First-principles data

HfO5W (Pmm2, No. 25) / PET-OMat-S (machine-learned potential) (remark: without LO-TO splitting) / top zone-centre optical mode: 878 cm⁻¹